DFT results

1. HfZrO4 [Pc], Ge on Hf's site, polar orthorhombic phase, Hf and Zr in alternate (001) planes, charge -1, spin 1/2, about C1 symmetry, nucleus: Ge with 3 O at 1.85 to 1.93 Å, part of the defect and with the most spin: r2SCAN on HSE06 geometries (remark: this charge is never the stable one; the isotropic part lacks core polarization) isotropic hyperfine coupling A$_{iso}$ of the ⁷³Ge nucleus -1081 MHz, anisotropic ⁷³Ge hyperfine coupling constant b (A∥ = a + 2b) -13.2 MHz
2. gaseous Zr(MeCp)2Me, name: methylbis(methylcyclopentadienyl)zirconium: PBE0-D3(BJ)//ωB97X-D3(BJ) (remark: not checked against measurements; a ground state's spin is unsure) AEA 0.16 eV, vertical electron detachment energy of the anion 0.22 eV
3. the gas-phase reaction In(NMe2)3 → InH(NMe2)2 + MeN=CH2: transition-state theory on r2SCAN-D4//PBE0-D3(BJ) (remark: not checked against measurements) log10 of the high-pressure-limit rate constant in s⁻¹ at 200 °C -2.7, log10 of the high-pressure-limit rate constant in s⁻¹ at 300 °C 0.1, log10 of the high-pressure-limit rate constant in s⁻¹ at 400 °C 2.1
4. Si [Fd-3m], mode I cleavage on (110), fracture between adjacent planes of atoms initially 1.92 Å apart: r2SCAN meta-GGA (remark: not checked against measurements) Griffith work of fracture after relaxation in a 1×1 in-plane cell (both fracture surfaces together) 3.47 J m⁻², unrelaxed work of separation (both surfaces combined) 3.90 J m⁻², peak tensile stress in unrelaxed cleavage 25.6 GPa, separation δ at maximum traction 0.72 Å, unrelaxed cleavage energy per broken bond 2.55 eV
5. V_O in low-density a-InGaZnO$_{4}$ (4.75 g/cm³), N = 168 atoms, sample 6: HSE06 hybrid DFT (remark: a learned potential made the glass; not checked against measurements; the RPA puts such levels lower in energy) E$_{c}$ − E(+2/0), lowest-energy site for each charge state 0.15 eV
6. dipolar dissociation (DD) channel e⁻ + SbS$_{2}$ → S⁻ + [SbS]⁺ + e⁻ (gas phase): ωB97M-V//ωB97X-D3(BJ) (remark: not checked against measurements) thermochemical onset at 0 K 7.95 eV
7. free-standing (111) slab of polar orthorhombic (Pca21) HfO$_{2}$ with 5 cation layers, P ∥ c, 4 HF(ads) per face, 45 Å² cell: r2SCAN+rVV10 (remark: not checked against measurements; some molecules are loosely bound and turn easily; sensitive to the arrangement of H; the k-mesh can miss a band edge) bulk-referenced electron affinity (positive polarization face) 1.44 eV, bulk-based EA of the negatively polarized surface 4.07 eV
8. amorphous In-Ga oxide (In:Ga = 3:1), random atom, defect-free: r2SCAN ΔSCF (remark: not checked against measurements; a learned potential made the glass) mean Ga 2p binding energy of 8 sites minus that of all Ga atoms in the defect-free film -0.08 eV, Ga 2p core-level binding energy shift relative to the Ga average in the defect-free film (minimum over 8 sites) -0.36 eV, ΔBE(Ga 2p) relative to the Ga mean in the defect-free film (max of 8 sites) 0.30 eV, site-to-site variation (1σ) in the Ga 2p core-level shift across 8 sites 0.23 eV, mean Ga 2p core-level binding-energy shift over the 5 sites bonded to 4 O (relative to the Ga mean in the defect-free film) -0.03 eV, mean Ga 2p core-level binding-energy shift over the 3 sites bonded to 5 O (relative to the Ga mean in the defect-free film) -0.16 eV
9. uncharged aqueous species [Ba(HO$_{2}$)(OH)(H$_{2}$O)$_{5}$], capped octahedral, singlet, ligand bound by 1 O, protonated at O; ligand, in any protonation state: peroxide: B3LYP-D4/C-PCM with 12 explicit outer waters mean length of the bonds between Ba and ligand O 2.711 Å, ⟨r(Ba–O$_{OH}$)⟩ 2.742 Å, average barium–water bond length 2.865 Å, number of solute–outer water hydrogen bonds with the solute as donor 7, number of hydrogen bonds donated to the solute by outer-shell water molecules 7
10. bare Co(0001), reaction Ru(tmm)(CO)3 → Ru(tmm)(CO)2* + CO* (Ru(tmm)(CO)3 = tricarbonyl(trimethylenemethane)ruthenium) at a full inhibitor layer of butanethiol (bound by BuSH → C4H9S* + ½ H2; 6.1 per nm²), 1.47 nm² cell, gas at 10 Pa: transition-state theory on optB88-vdW//r2SCAN+rVV10 (remark: not checked against measurements; from a constrained structure, not a true saddle; other bonds change too; the inhibitors move aside, over an unknown barrier; the top may be a constrained point on the way into the layer; with estimated vibrations) log k (base 10, k in s⁻¹) for the surface reaction from the adsorbed state at 250 °C -55.1
11. 4H-SiC [P63mc], Cu on Si's site, 4H polytype, hexagonal (h) Si site, neutral, 3 unpaired electrons: HSE06 (partly with r2SCAN force constants) + T-matrix (remark: not checked against measurements; leaves out scattering by the defect's spin or reorientation; from a small supercell, whose images affect the defect strongly) ν$_{res}$ for phonon scattering 5.2 THz
12. gaseous RhBr3⁻, quartet, anion of: rhodium tribromide: B2GP-PLYP-D3(BJ)//ωB97X-D3(BJ) (remark: a ground state's spin is unsure) electronic energy of the doublet relative to the quartet 0.07 eV
13. a single Ru adatom at an A step (with a square microfacet), with Sn in every third site of its edge, of Ru(0001): transition-state theory on PBEsol (remark: the same calculation in r2SCAN+rVV10 missed its lab check on barriers; the adatom is metastable, as it's lower once it enters or rearranges the surface; functionals disagree on its spin; the added element's arrangement is assumed) Γ$_{hop}$ per path for step descent at 25 °C 1.2e-06 s⁻¹, Γ$_{hop}$ per path for step descent at 100 °C 0.0065 s⁻¹, Γ$_{hop}$ per path for step descent at 250 °C 120 s⁻¹, Γ$_{hop}$ per path for step descent at 400 °C 27000 s⁻¹
14. the gas-phase reaction SiH3N(C(CH3)(NCH3))(CH3) → SiHN(C(CH3)(NCH3))(CH3) + H2: PBE0-D3(BJ) (remark: not checked against measurements) enthalpy change for the reaction at 298 K 116.7 kJ mol⁻¹, ΔrS at 298 K, 1 bar 124 J/(mol K)
15. amorphous In-Ga-Zn-O (In:Ga:Zn = 10:1:1), Ga atom (bonded to 4 O at 1.83 to 1.89 Å), quenched structure 3, no defects: r2SCAN with semicore states (remark: such values missed their lab check; a learned potential made the glass; the sign means little, as η is near 1) ⁷¹Ga quadrupolar coupling constant C_Q -9.2 MHz
16. reaction SiHBr$_{2}$I(g) + e⁻ → SiHBrI⁺(g) + Br(g) + 2e⁻: r2SCAN-D4//ωB97X-D3(BJ) (remark: not checked against measurements) thermochemical onset at 0 K 11.32 eV
17. adsorbate-free Mo(110), surface Mo atom (bonded to 10 Mo, and to Ge of the adsorbate; 0.1 Å above the adsorbate-free surface's top heavy atom) beside reacted GeH4 (split into GeH (on Mo) and 3 × H (on Mo)), coverage = 0.89/nm2: r2SCAN ΔSCF on r2SCAN+rVV10 geometries (remark: its lab check passed, but had no case like this; other products may be lower) BE(Mo 3d5/2) relative to the Fermi edge with single-line experimental calibration 227.77 eV, Mo 3d5/2 CLS relative to the substrate component -0.13 eV, Mo 3d5/2 CLS in the initial-state approximation, relative to the substrate peak 0.00 eV, final-state component of the Mo 3d5/2 CLS (referenced to the substrate line) -0.13 eV
18. gaseous ZnMe(NC4H8), name: methyl(pyrrolidino)zinc: r2SCAN-D4//ωB97X-D3(BJ) (remark: not checked against measurements) ionisation energy (vertical) 7.25 eV, adiabatic ionization energy 6.85 eV
19. the second transition state in the aqueous cleavage of the Si-Si bond of SiH(OSiH3)2-SiH3 (a cluster model of silicon's native oxide) by water, 3 further explicit waters, in pure water, associative path; at this point: Si-Si breaks: ωB97M-V/SMD//B3LYP-D4 Wiberg bond index of the Si–Si bond to the leaving group 0.31, intrinsic atomic orbital (IAO) charge on the Si center 1.55 e, IAO atomic charge on the departing Si atom -0.20 e
20. vacancy of Se in unsupported monolayer SnSe in the puckered phase: dielectric-dependent range-separated hybrid r2SCAN (remark: one charge is never the lowest in HSE06 (negative U); such values missed their lab check) (0/1-) level relative to the valence band maximum 1.48 eV, (0/1-) level's depth below the conduction band minimum 0.72 eV, absolute (0/-1) transition level (vacuum level = 0) -3.61 eV
21. the gas-phase reaction WMe6 + H2O → WMe5(OH) + CH4: PBE0-D3(BJ) (remark: not checked against measurements; the barrier from the reactants' complex may be much higher) enthalpy of activation, ΔH‡, at T = 298 K for a single step, with separated reactants as the zero of enthalpy 40.3 kJ mol⁻¹, entropy change from separated reactants to the transition state of one step (298 K, 1 bar) -169 J/(mol K)
22. homogeneous gas reaction in which MoO$_{2}$Cl$_{2}$ and Si$_{2}$H$_{6}$ swap ligands to yield MoH(O)$_{2}$Cl and SiH$_{3}$SiH$_{2}$Cl: ωB97X-D3(BJ) new Mo–H bond length in the first product 1.70 Å, Mo-H Mayer BO (bond formed, product 1) 0.93, first product's Hirshfeld charge on molybdenum 0.86 e, r_Si–Cl (new bond in product 2) 2.06 Å, BO_Mayer(Si–Cl) of the new bond in product 2 1.11, Hirshfeld atomic charge of silicon at the reaction centre in the second product 0.25 e
23. Zr–N hydrolysis step in wet etching of surface-oxidized zirconium nitride by aqueous acid (H$_{3}$O⁺ on the ZrF$_{3}$-NHZr(OH)$_{3}$ cluster), hydrolysis in 1 M etchant with 3 extra explicit solvent waters: PBE0-D3(BJ)/SMD//B3LYP-D4 (remark: this method missed its lab check; the metal has fewer neighbors than in many solids, so may react far more easily than its film; the metal may hold too few waters; ωB97M-V's barriers on metals are below measured ones; forms with a further bridge, which can be much lower, were left out) Δ‡G at 25 °C (greatest increase from the reactants or any preceding local minimum) 60.7 kJ mol⁻¹, log10 of the reaction rate per bond in 1/s from the Eyring equation at 25 °C with 1 M etchant 2.2
24. Si at the Σ9 (221)[1-10] symmetric tilt grain boundary in fcc Rh, substituting for Rh, 2.31 solute atoms per nm²: r2SCAN + Landauer transport (remark: this method missed its lab check on pure metals' clean boundaries; may not be converged) solute-induced increase in specific grain boundary resistance 0.072 fΩ m², specific resistance 0.476 fΩ m², average reflection probability R 51.8 %, G/A (Landauer) 1.087 ×10¹⁵ S/m²